First-principles data

PW91 gives Fe2PtNi (space group R-3m) a magnetic moment of 1.6 μB per atom.

DFT (PBEsol) predicts that ZrSi5Ge6 (space group P3m1) has a formation energy of 0.1 eV per atom.

DFT (PBE) predicts that HfGe2SnO8 (space group P-4m2) has a volume of 11 Å³ per atom.

PET-OMat-S (machine-learned potential) gives Hg3Zn3S5Se (space group P3m1) a bulk modulus of 55 GPa.